First-principles data

formula; symmetry; functional; remark; energy of mixing ΔE_mix (reference states: GdInO3 and YInO3, both in space group C2/m) [meV atom⁻¹]
Gd1 In2 O6 Y1; No. 8; DFT-PBE; doubtful: the cell and its end members may not have kept one structure; 1.060